Calculated properties

NbSSe, two-dimensional crystal, two layers, parallel, Se over a hollow | PBE+D3(BJ) | density of states within about 0.2 eV of the Fermi energy 0.894 states/eV per atom | bilayer E_bind per unit area 0.567 J/m^2
gallium selenide (GaSe), two-dimensional crystal, two layers, turned 180°, Se over Se | r²SCAN | ionization potential 5.87 eV
AlTlSeTe (R3m) | PBE+D3(BJ) | average volume per atom 29.6 Å³/atom
PbGePAs (Cm) | r2SCAN+SOC | density of states within about 0.4 eV of the Fermi energy 0.311 states/eV per atom
Ga₂Al₂SbAs₃ (R3m) | SevenNet-0+D3(BJ) (machine-learned potential) | VRH shear modulus G 22.63 GPa | VRH-averaged elastic modulus E 60.32 GPa | C11 94.67 GPa | C12 43.92 GPa | C13 40.33 GPa | C33 102.5 GPa
CdMnCu₂K₂S₄ (P4̄m2), 1 + 1 superlattice | optB86b-vdW+U | largest atomic spin magnetic moment 4.471 μ_B
magnesium rubidium silver fluoride (Mg₂RbAgF₆) (P4/mmm), 1 + 1 superlattice | PET-MAD-S 1.6+D3(BJ) (machine-learned potential) | ΔH_f -3.20 eV per atom
CoAg (P-6m2) | PBEsol | density of states within about 0.4 eV of the Fermi energy 1.157 states/eV per atom | spin polarization P close to the Fermi level -73.63 % | largest atomic spin magnetic moment 1.870 μ_B
tin silicide (SnSi₂) (I4₁/amd) | PET-OMat-S (machine-learned potential) | average volume per atom 25.1 Å³/atom
barium strontium zirconium oxide (BaSrZr₂O₆) (P4/mmm) | PBE | average volume per atom 14.9 Å³/atom
hafnium vanadium oxide (HfVO₄) (P4̄2₁m), 2 + 2 superlattice | PET-OMat-S (machine-learned potential) | VRH shear modulus G 102.0 GPa | VRH-averaged elastic modulus E 264.0 GPa | polycrystalline Poisson's ratio ν (Hill average) 0.294 | polycrystalline longitudinal sound velocity 7.037 km/s | v_t (polycrystal) 3.798 km/s | Debye temperature Θ_D from the average sound velocity 559.4 K
K-La-Bi compound KLaBi (Imm2) | PBEsol | cell parameter a 4.734 Å | lattice constant b 5.187 Å | unit-cell parameter c 17.77 Å | D_calc 5.889 g cm⁻³ | nearest-neighbor distance averaged over all atoms 3.351 Å | average distance from Bi to its 9 nearest neighbors 3.500 Å